Calculated properties

calcium indium uranium chloride CaInUCl6 (No. 163) by r²SCAN+U → electron density-of-states effective mass 3.0 m_0, conduction band effective density of states Nc at 300 K 1.3e+20 per cm³, energy difference from the first conduction band to the next with the same spin 0.00 eV, energy of the opposite-spin conduction band minimum above the CBM 0.28 eV, mdh* 31 m_0, effective density of states in the valence band at 300 K 4.4e+21 per cm³
Ta3TeI3Br4 (P3m1) by r²SCAN+rVV10 → electron density-of-states effective mass 4.9 m_0, conduction band effective density of states Nc at 300 K 2.7e+20 per cm³, energy separation to the next conduction band 0.96 eV, mh 7.8 m_0, mdh* 14 m_0, effective density of states in the valence band at 300 K 1.4e+21 per cm³
cobalt aluminum oxide CoAl3O6 (No. 146) by r²SCAN+U → electron density-of-states effective mass 13 m_0, conduction band effective density of states Nc at 300 K 1.1e+21 per cm³, energy separation to the next conduction band 0.06 eV, mh 4.8 m_0, mdh* 14 m_0, effective density of states in the valence band at 300 K 1.3e+21 per cm³
Bi(SO4)F (No. 62) by DFT (r2SCAN) → electron density-of-states effective mass 4.5 m_0, conduction band effective density of states Nc at 300 K 2.4e+20 per cm³, energy separation to the next conduction band 0.00 eV, mh 0.90 m_0, mdh* 1.7 m_0, effective density of states in the valence band at 300 K 5.4e+19 per cm³
cesium strontium magnesium hydride Cs3SrMg2H9 (No. 164) by DFT (r2SCAN) → electron density-of-states effective mass 0.39 m_0, conduction band effective density of states Nc at 300 K 6e+18 per cm³, energy separation to the next conduction band 1.38 eV, mh 1.8 m_0, mdh* 7.2 m_0, effective density of states in the valence band at 300 K 4.8e+20 per cm³
C7H8N2O2 (No. 2) by r²SCAN+rVV10 → electron density-of-states effective mass 8.2 m_0, conduction band effective density of states Nc at 300 K 5.9e+20 per cm³, energy separation to the next conduction band 0.08 eV, mh 4.0 m_0, mdh* 5.0 m_0, effective density of states in the valence band at 300 K 2.8e+20 per cm³
C22H24O4S2 (No. 2) by r²SCAN+rVV10 → electron density-of-states effective mass 4.7 m_0, conduction band effective density of states Nc at 300 K 2.6e+20 per cm³, energy separation to the next conduction band 0.24 eV, mh 4.4 m_0, mdh* 4.9 m_0, effective density of states in the valence band at 300 K 2.7e+20 per cm³
sodium dysprosium thulium sulfide Na2DyTmS4 (No. 10) by DFT (r2SCAN) → electron density-of-states effective mass 1.1 m_0, conduction band effective density of states Nc at 300 K 3e+19 per cm³, energy separation to the next conduction band 0.02 eV, mh 0.96 m_0, mdh* 1.9 m_0, effective density of states in the valence band at 300 K 6.6e+19 per cm³
PbGe3Br8 (No. 166) by r²SCAN+rVV10 → electron density-of-states effective mass 0.54 m_0, conduction band effective density of states Nc at 300 K 9.9e+18 per cm³, energy separation to the next conduction band 0.87 eV, mh 1.8 m_0, mdh* 5.1 m_0, effective density of states in the valence band at 300 K 2.9e+20 per cm³
lithium mercury aluminum fluoride Li2HgAlF8 (No. 65) by DFT (r2SCAN) → electron density-of-states effective mass 11 m_0, conduction band effective density of states Nc at 300 K 8.9e+20 per cm³, energy difference from the first conduction band to the next with the same spin 4.27 eV, mh 1.5 m_0, mdh* 9.8 m_0, effective density of states in the valence band at 300 K 7.6e+20 per cm³
Rb2IrCl2F4 (No. 12) by DFT (r2SCAN) → electron density-of-states effective mass 31 m_0, conduction band effective density of states Nc at 300 K 4.3e+21 per cm³, energy difference from the first conduction band to the next with the same spin 1.73 eV, mh 7.1 m_0, mdh* 7.1 m_0, effective density of states in the valence band at 300 K 4.7e+20 per cm³
calcium lead oxide Ca2PbO4 (No. 55) by DFT (r2SCAN) → electron density-of-states effective mass 0.41 m_0, conduction band effective density of states Nc at 300 K 6.5e+18 per cm³, energy separation to the next conduction band 1.10 eV, mh 2.3 m_0, mdh* 2.7 m_0, effective density of states in the valence band at 300 K 1.1e+20 per cm³
lutetium neptunium oxide LuNpO4 (No. 166) by DFT (r2SCAN) → electron density-of-states effective mass 5.4 m_0, conduction band effective density of states Nc at 300 K 3.2e+20 per cm³, energy difference from the first conduction band to the next with the same spin 0.06 eV, energy of the opposite-spin conduction band minimum above the CBM 0.58 eV, mh 2.1 m_0, mdh* 1.4 m_0
rubidium neodymium samarium sulfide Rb2NdSmS4 (No. 10) by r²SCAN+rVV10 → electron density-of-states effective mass 1.2 m_0, conduction band effective density of states Nc at 300 K 3.2e+19 per cm³, energy separation to the next conduction band 0.01 eV, mh 0.92 m_0, mdh* 1.8 m_0, effective density of states in the valence band at 300 K 6e+19 per cm³
K2PtAs2Se6 (No. 147) by r²SCAN+rVV10 → electron density-of-states effective mass 2.8 m_0, conduction band effective density of states Nc at 300 K 1.2e+20 per cm³, energy separation to the next conduction band 0.60 eV, mh 1.7 m_0, mdh* 3.3 m_0, effective density of states in the valence band at 300 K 1.5e+20 per cm³
CTA (CsTiO(AsO4)) by DFT (r2SCAN) → electron density-of-states effective mass 6.3 m_0, conduction band effective density of states Nc at 300 K 3.9e+20 per cm³, energy separation to the next conduction band 0.00 eV, mh 4.3 m_0, mdh* 6.3 m_0, effective density of states in the valence band at 300 K 4e+20 per cm³